GGA-PBEsol run on CoNiO₃ in R-3 finished: calculated bandgap energy = 0.00 eV
vdW-DF-C09 run on Au2NiSn in P4/nmm finished: calculated bandgap energy = 0.00 eV
WC run on SrZn₂InGe in I4mm, at the lattice parameters of SrMg₂InGe finished: calculated bandgap energy = 0.00 eV
r²SCAN run on Sr₃Ca₃Pb₁₀ in C2 finished: calculated bandgap energy = 0.00 eV
HSE run on Al₅N₂As₂Sb in R3m finished: calculated bandgap energy = 0.00 eV
HSE06@PBE run on beta-SnSe in Cmcm finished: calculated bandgap energy = 0.48 eV [experimental value: SnSe (orthorhombic distorted rocksalt): band gap = 0.9 eV]
HSE run on AgInS₂ in Amm2 finished: calculated bandgap energy = 0.00 eV [experimental value: AgInS2 (phase not stated): band gap = 1.87 eV (approximate)]
ωB97X run on MgHg3Se4 in Pmm2 finished: calculated bandgap energy = 4.70 eV
r²SCAN run on Pd₂S in P6₃/mmc finished: calculated bandgap energy = 0.00 eV
SCAN+rVV10 run on AuGaCl₄ in P-1 finished: calculated bandgap energy = 2.79 eV
SCAN0 run on B₃P₂As in Pmm2, P = 16 GPa finished: calculated bandgap energy = 2.57 eV
AM05 run on La₄AgAuPb₄ in Cm finished: calculated bandgap energy = 0.00 eV